Na2MoO4 (I-42d)
functional: r2SCAN
calculated smallest direct gap: 4.86 eV
measured: Na2MoO4 (Fd-3m): optical gap = 4.57 eV (absorption edge from [F(R)hv]^2 plot, UV-Vis diffuse reflectance)

LaCrS₃ (Pnma, no. 62)
functional: PBE
calculated smallest direct gap: 0.59 eV

CsBF4 (I-42m)
functional: HSE06
calculated smallest direct gap: 9.56 eV

CsSbBr6 (R-3m)
functional: HSE06
calculated smallest direct gap: 1.09 eV

sulfur(VI) oxide (Cc, no. 9)
functional: HSE06
calculated smallest direct gap: 7.46 eV

KSnP (P-3m1, no. 164)
functional: HSE06
calculated smallest direct gap: 1.30 eV

Rb3GdO3 (Cmcm)
functional: r2SCAN
calculated smallest direct gap: 2.58 eV

LaICl₃ (P2₁/m, no. 11)
functional: HSE06
calculated smallest direct gap: 2.14 eV

KPdF₃ (Pm-3m, no. 221)
functional: HSE06
calculated smallest direct gap: 4.04 eV

K₂PtH₄ (I4/mmm, no. 139)
functional: HSE06
calculated smallest direct gap: 3.76 eV

Fr₅Pb₂F₉ (R32, no. 155)
functional: HSE06
calculated smallest direct gap: 4.44 eV

Na2LuSbTe4 (P2/m)
functional: HSE06
calculated smallest direct gap: 1.66 eV

Ag₂CaSiSe₄ (I-42m, no. 121)
functional: HSE06
calculated smallest direct gap: 1.54 eV
crystallographic density Dx: 5.09 g cm⁻³
energy above the convex hull of competing phases: 34 meV/atom

Rb₂Mg₂O₃ (I2₁3, no. 199)
functional: HSE06
calculated smallest direct gap: 3.06 eV
crystallographic density Dx: 2.85 g cm⁻³

LiH₆AsO₆ (R3, no. 146)
functional: r2SCAN+rVV10
calculated smallest direct gap: 5.41 eV

RbNaS (P4/nmm, no. 129)
functional: HSE06
calculated smallest direct gap: 3.54 eV

Bi₄O₅Te (P1, no. 1)
functional: HSE06
calculated smallest direct gap: 1.91 eV

Na3BSe3 (P63/m)
functional: HSE06
calculated smallest direct gap: 3.43 eV

Os₂OCl₈ (P-1, no. 2)
functional: HSE06+D3
calculated smallest direct gap: 1.80 eV
crystallographic density Dx: 4.39 g cm⁻³

barium fluorozirconate (Cmme, no. 67)
functional: HSE06
calculated smallest direct gap: 8.78 eV

chromium dichloride (Pnnm, no. 58)
functional: r2SCAN+U+rVV10
calculated smallest direct gap: 1.87 eV

AgBaLaTe₃ (Cmcm, no. 63)
functional: HSE06
calculated smallest direct gap: 1.84 eV

Na₄CoO₃ (Cc, no. 9)
functional: r2SCAN
calculated smallest direct gap: 1.34 eV

Cs4Pb2Sn3 (P21)
functional: HSE06
calculated smallest direct gap: 1.28 eV